Computed values

Within DFT-r2SCAN, Sr₂RhAuIn₄ (#38) is found to have an ε′(633 nm) of -0.86 and an imaginary permittivity ε″ at 633 nm of 16.
Within DFT-r2SCAN, Zr₃CoIn (#12) is found to have a per-atom electron population of the occupied Zr(4d) states of 3.1, a mean energy of the filled zirconium 4d states measured from the Fermi level of -1.70 eV, a per-atom electron population of the occupied Co(3d) states of 7.8, a mean energy of the filled cobalt 3d states measured from the Fermi level of -2.26 eV, a per-atom electron population of the occupied In(5s) states of 1.1 and a mean energy of the filled indium 5s states measured from the Fermi level of -5.88 eV.